We ran LAK on r²SCAN geometries on Hf-doped GaAs (F-43m, 6.9×10²⁰ cm⁻³, 3.12% of Ga sites substituted) (regularly spaced neutral dopants, constrained to the pristine r2SCAN cell, no SO coupling) (remark: not checked against measurements) and found that its share of the conduction band edge on Hf is 0.1 % and its spin splitting of the conduction band edge (minority minus majority) is 0.006 eV.